[RPBE on rescaled r2SCAN geometries] one additional C atom incorporated in an amorphous Ta4N matrix, one cell, maximum saddle on the easiest long-range path, surrounding Ta at 2.00, 2.04, 2.08, 2.11 Å, zero-point energy excluded (remark: not checked against measurements; for H in metallic glasses such barriers are mostly above the measured ones; a learned potential made the glass): activation energy of permeation (per atom, from diamond) = 1.02 eV, activation energy of diffusion = 2.53 eV
[r2SCAN] one additional S atom incorporated in an amorphous Ta2N matrix, in one cell, at the highest saddle of the easiest endless path, with nearby atoms Ta 2.25, Ta 2.34, Ta 2.38, Ta 2.44, Ta 2.53, Ta 2.78 Å away, without zero-point energy (remark: not checked against measurements; an unconverged hop may be higher; for H in metallic glasses such barriers are mostly above the measured ones; a learned potential made the glass): activation energy of permeation (per atom, from triplet S2 gas) = 0.79 eV
[r2SCAN] one additional Br atom incorporated in an amorphous W2N matrix, in one cell, at the highest saddle of the easiest endless path, with nearby atoms W 2.37, W 2.38, W 2.43, N 2.46, N 2.50, W 2.92, W 3.00 Å away, without zero-point energy (remark: not checked against measurements; the glass itself settled at a saddle, which makes this unsure; an unconverged hop may be higher; for H in metallic glasses such barriers are mostly above the measured ones; a learned potential made the glass): activation energy of permeation (per atom, from Br2 gas) = 5.62 eV
[RPBE on rescaled r2SCAN geometries] one additional C atom incorporated in an amorphous Ru80P20 matrix, mean over sampled cells, zero-point vibrations neglected (remark: not checked against measurements; for H in metallic glasses such barriers are mostly above the measured ones; a learned potential made the glass): activation energy of permeation (per atom, from diamond) = 1.74 eV, activation energy of diffusion = 1.27 eV
[r2SCAN] an extra B atom in amorphous TaN, in one cell, at the highest saddle of the easiest endless path, with nearby atoms N 1.39, Ta 2.13, Ta 2.33, Ta 2.36 Å away, without zero-point energy (remark: not checked against measurements; for H in metallic glasses such barriers are mostly above the measured ones; a learned potential made the glass): activation energy of permeation (per atom, from α-rhombohedral B) = 2.69 eV
[RPBE on rescaled r2SCAN geometries] one additional O atom incorporated in an amorphous Hf41Si11N48 matrix, single model, transition state limiting the easiest long-range path, neighbours Si (1.69 Å), Si (1.73 Å), Hf (2.34 Å), ZPE not included (remark: not checked against measurements; for H in metallic glasses such barriers are mostly above the measured ones; a learned potential made the glass): activation energy of permeation (per atom, from triplet O2 gas) = -2.19 eV, activation energy of diffusion = 2.93 eV
[RPBE on rescaled r2SCAN geometries] one additional Cl atom incorporated in an amorphous Ru80P20 matrix, in one cell, at the highest saddle of the easiest endless path, with nearby atoms Ru 2.18, Ru 2.22, Ru 2.23, Ru 2.28, Ru 2.54, Ru 2.71 Å away, without zero-point energy (remark: not checked against measurements; for H in metallic glasses such barriers are mostly above the measured ones; a learned potential made the glass): activation energy of permeation (per atom, from Cl2 gas) = 4.67 eV, activation energy of diffusion = 2.30 eV
[PBEsol on rescaled r2SCAN geometries] one additional N atom incorporated in an amorphous Ta50Si20N30 matrix, single supercell, highest saddle of the minimax percolating path, d(Si) = 1.69 Å, d(Ta) = 1.98, 2.05 Å, ZPE-uncorrected (remark: not checked against measurements; exchange with the host's own atoms wasn't searched, and may be easier; for H in metallic glasses such barriers are mostly above the measured ones; a learned potential made the glass): activation energy of permeation (per atom, from N2 gas) = 0.73 eV, activation energy of diffusion = 2.54 eV